Simulation summary

Compound, Space group, Case, Method, Remark, Result, expt.
cubic Zr3FeAl2C, "Fd-3m, no. 227", -, PBE, -, maximum spin magnetic moment on a single atom 1.290 μB, -
trigonal Ga2AlP3, "P3m1, no. 156", -, HSE06@PBE, -, computed direct band gap 2.839 eV, -
monoclinic ordered Si3.5Ge0.5C3, "Cm, no. 8", -, PET-OMAD-S (machine-learned potential), -, min. optical phonon freq. at Γ (imag. as negative) 38.33 cm⁻¹, -
tetragonal Mg2SiO4, "I4/mmm, no. 139", -, r2SCAN, doubtful: it includes the strain energy of another functional's geometry, formation energy from the elements -2.65 eV atom⁻¹, Mg2SiO4 (Pnma): formation enthalpy -2174 kJ/mol (298 K)
trigonal ZrWAg2S4, "P3m1, no. 156", at 1 GPa, PBE+D3(BJ), -, volume per atom 18.0 Å³/atom, -
rhombohedral KAuBrI, "R3m, no. 160", at 1.5 GPa, PBE, -, electron band mass 0.08 m0, -
tetragonal ScTaO4, "P-4m2, no. 115", at 10 GPa, HSE03, -, computed electronic band gap 3.79 eV, -
rhombohedral Ba2NI, "R-3m, no. 166", -, PBEsol, -, formation energy from the elements -1.16 eV atom⁻¹, -